Sodium substituting for zirconium (NaZr) (site 1 of 3) in Zr$_5$NbC$_5$ [C2/m] (1-in-15 replacement) was studied in PBEsol (remark: doubtful: it relaxed to a cell whose proportions differ from the given one's by over 8%), where its density of states within about 0.4 eV of the Fermi level equals 0.334 states/eV per atom.
Within rev-vdW-DF2, Rh$_3$PtAl$_4$ [P4/mmm] is found to have a density of states within about 0.4 eV of the Fermi level of 0.319 states/eV per atom.
ScZrP2 [R-3m] was studied in optB88-vdW, where its density of states within about 0.4 eV of the Fermi level equals 0.362 states/eV per atom.
Within r2SCAN, CaMgTi$_4$O$_8$ [Amm2] (remark: doubtful: the average over energy may be far from the value at the Fermi level itself, and can even change the other way) is found to have a density of states within about 0.4 eV of the Fermi level of 0.424 states/eV per atom.
Within LDA, a neutral O interstitial in WOI3 [P42/mnm] (40-atom cell) is found to have a density of states within about 0.4 eV of the Fermi level of 0.599 states/eV per atom.
YbPd2Si [Pnma] was studied in optPBE-vdW, where its density of states within about 0.4 eV of the Fermi level equals 0.377 states/eV per atom.
Y4SeS4 [P-1] was studied in LDA, where its density of states within about 0.4 eV of the Fermi level equals 0.361 states/eV per atom.
Within AM05, ZrTiTaGe2 [Cmmm] is found to have a density of states within about 0.4 eV of the Fermi level of 0.522 states/eV per atom.